Computed values

## C26H22N2O10S2 [P-1]
r²SCAN+rVV10 results
stiffness coefficient c44: 3.8 GPa
stiffness coefficient c55: 11.0 GPa
stiffness coefficient c66: 3.7 GPa
stiffness coefficient c14: 0.5 GPa
stiffness coefficient c15: -2.0 GPa
stiffness coefficient c16: -0.4 GPa

## Sc3CoZn [Fmmm]
r²SCAN results
shear modulus of elasticity: 24.5 GPa
Young's modulus: 66.4 GPa
Poisson's ratio ν: 0.35
mass per unit volume: 4.65 g/cm3
bulk modulus: 75.0 GPa
universal anisotropic index: 4.4

## C10H12F6O6 [P2_1/c]
r²SCAN+rVV10 results
number of electrons in occupied 2p states per F atom: 5.3
occupied F 2p band center relative to the valence band maximum: -4.84 eV

## NaCe3GeS7 [P6_3]
r²SCAN results
m_e*: 26.00 m_0

## YCo2In5 [Immm]
r²SCAN results
maximum local spin magnetic moment μ_spin within a sphere: 1.35 Bohr magnetons

## PdCuAl2 [P4/mmm]
r²SCAN results
zz component of the Pd electric-field-gradient tensor in its principal axis system: 0.74 ×10²¹ V/m²
asymmetry parameter of the electric field gradient at Pd: 0.00
magnitude of C_Q(Pd): 11.8 MHz
highest Pd NQR frequency: 3.55 MHz
zz component of the Cu electric-field-gradient tensor in its principal axis system: 0.30 ×10²¹ V/m²
asymmetry parameter of the electric field gradient at Cu: 0.00

## Ag3VTe4 [Pmn2_1]
r²SCAN+rVV10 results
average volume of silver atoms by Bader partitioning: 24.6 Å3
average volume of vanadium atoms by Bader partitioning: 13.1 Å3
average volume of tellurium atoms by Bader partitioning: 38.5 Å3

## NpOBr [R-3m]
r²SCAN+rVV10 results
E_form: -2.86 eV per atom

## CaRh6In5 [Cmmm]
r²SCAN results
volume per atom: 16.8 A^3/atom

## La3RuAu [Pnma]
r²SCAN results
number of electrons in occupied 5d states per La atom: 2.1
occupied La 5d band center relative to the Fermi level: -1.89 eV
number of electrons in occupied 4f states per La atom: 0.2
occupied La 4f band center relative to the Fermi level: -1.90 eV
number of electrons in occupied 4d states per Ru atom: 7.4
occupied Ru 4d band center relative to the Fermi level: -2.30 eV

## ScMgPd [I4mm]
r²SCAN results
average volume of scandium atoms by Bader partitioning: 12.9 Å3
average volume of magnesium atoms by Bader partitioning: 8.5 Å3
average volume of palladium atoms by Bader partitioning: 35.5 Å3

## C14H18Cl2N2S2 [P2_1/c]
r²SCAN+rVV10 results
average C Bader charge: 0.10 e
average H Bader charge: 0.16 e
average N Bader charge: -1.37 e
average S Bader charge: 0.01 e
average Cl Bader charge: -0.77 e

## CsAuPo [Pmma]
r²SCAN+rVV10 results
average Cs Bader charge: 0.77 e
average Au Bader charge: -0.39 e
average Po Bader charge: -0.38 e

## HgNiPuO6 [C2/c]
r²SCAN+U results
Ni–O nearest-neighbor distance: 1.86 Å
Pu–O nearest-neighbor distance: 1.88 Å
Hg–O nearest-neighbor distance: 2.01 Å

## La2Al2Sn [Cmcm]
r²SCAN results
bandgap calculated with spin–orbit coupling (SOC): 0.00 eV

## La3AgN [Pnma]
r²SCAN+rVV10 results
E_form: -0.77 eV per atom

## Li3Sr2USe6 [C2/m]
r²SCAN+rVV10 shifted to the HSE06 gap results
calculated onset energy in excess of the band gap E_g: 0.23 eV
threshold energy for direct absorption of 10 per micrometer: 2.65 eV
direct optical absorption coefficient α at λ = 589 nm: 0.00 per μm
ideal solar conversion efficiency of a 0.5 micron thick PV cell without phonon-assisted absorption: 13.8 %

## BaCu2ZrS4 [I222]
r²SCAN results
electron m* (∥ a): 0.60 m_0
electron effective mass along the c axis: 1.0 m_0
effective electron mass in the b direction: 1.3 m_0

## ZnFeSnF6 [C2], 119Sn Mössbauer effect
r²SCAN results
Sn Mössbauer isomer shift with respect to CaSnO3 or SnO2: 4.45 mm/s
quadrupole splitting ΔE_Q of Sn: -0.19 mm/s
zz component of the Sn electric-field-gradient tensor in its principal axis system: 2.08 ×10²¹ V/m²
asymmetry parameter of the electric field gradient at Sn: 0.92

## Sr6CuZn [Amm2]
r²SCAN results
Cu–Zn nearest-neighbor distance: 2.43 Å
Sr–Cu nearest-neighbor distance: 3.16 Å
Sr–Zn nearest-neighbor distance: 3.22 Å
nearest-neighbour spacing d(Sr–Sr): 4.12 Å

## PbZnCo2F8 [P2/m]
r²SCAN+U shifted to the HSE06 gap results
refractive index at 589 nm for light polarized almost perpendicular to the bc plane: 1.62
index of refraction at 589 nm for light polarized 3° from the c-axis: 1.63
RI at 589 nm (along b): 1.66

## Hf6Zn5Al [Immm]
r²SCAN results
volume per atom: 17.8 A^3/atom

## Y6CoBr10 [P-1]
r²SCAN+rVV10 results
spacing between the uppermost valence band and the next one of like spin: 0.04 eV

## LaAg6Ga2 [P4/mmm]
r²SCAN results
number of electrons in occupied 5d states per La atom: 2.1
occupied La 5d band center relative to the Fermi level: -2.08 eV
number of electrons in occupied 4f states per La atom: 0.1
occupied La 4f band center relative to the Fermi level: -1.65 eV
number of electrons in occupied 4d states per Ag atom: 9.8
occupied Ag 4d band center relative to the Fermi level: -4.85 eV